{"compound": "MoO2 (111) surface", "space_group": "Fm-3m", "system": "8.5 Å thick film", "method": "HSE06", "remark": "doubtful: two programs disagree under PBEsol", "calculated band-gap energy [eV]": 2.37}
{"compound": "IrNi5 (10-10) surface", "space_group": "P-62m", "system": "3.8 Å thick film", "method": "PBEsol", "E_vac − E_F [eV]": 4.62}
{"compound": "cristobalite-type GeO2", "space_group": "P41212", "system": "Pd_Ge, substitution level 1/8", "method": "r2SCAN", "energy of substitution [eV]": 6.89}
{"compound": "ScGaAl6N8", "space_group": "Pm", "system": "V_N^× (site 4 of 8), 32-atom supercell", "method": "r2SCAN", "mean outward displacement of first-shell atoms from the defect site [angstrom]": -0.058, "maximum change in position of a host atom [angstrom]": 0.141}
{"compound": "Cr2Pd6Ni (010) surface", "space_group": "Fmmm", "system": "11.1 Å thick film", "method": "PBEsol", "remark": "not the ground state", "E_vac − E_F [eV]": 4.87}
{"compound": "LaPtSbO6 (11-20) surface", "space_group": "P312", "system": "10.5 Å thick film", "method": "HSE06", "calculated lowest direct bandgap [eV]": 2.407}
{"compound": "Zr3Ru4Ga", "space_group": "P4/mmm", "method": "MS1", "density of electronic states g(E) within roughly 0.4 eV on either side of the Fermi level [states/eV per atom]": 0.274}
{"compound": "LaY4Al2 (10-11) surface", "space_group": "R-3m", "system": "4.5 Å thick film", "method": "HISS", "density of electronic states g(E) within roughly 0.2 eV on either side of the Fermi level [states/eV per atom]": 1.045}
{"compound": "Hf2Nb2Ta3TiC8", "space_group": "P1", "method": "LDA", "remark": "doubtful: it includes the strain energy of another functional's geometry", "enthalpy of mixing ΔH_mix from the C2/m end members HfNbTi2C4 and HfNbTa2C4 [meV atom⁻¹]": -12.68}
{"compound": "W3MoS4Te4", "space_group": "Cm", "system": "sheet, 2 layers", "method": "rVV10", "calculated band-gap energy [eV]": 1.12}
{"compound": "VPt3SSe7", "space_group": "Pm", "system": "neutral Se-on-Pt antisite (site 3 of 3), 24-atom cell", "method": "rVV10", "density of electronic states g(E) within roughly 0.4 eV on either side of the Fermi level [states/eV per atom]": 0.383, "degree of spin polarisation around E_F [%]": 37.13, "cell spin magnetic moment [μB]": 2.711, "highest spin magnetic moment among all atomic sites [μB]": 1.366}
{"compound": "Hf5Sn4", "space_group": "P63/mcm", "system": "Ga_Sn (8-fold site), substitution level 1/16", "method": "r²SCAN+rVV10", "density of electronic states g(E) within roughly 0.4 eV on either side of the Fermi level [states/eV per atom]": 0.491}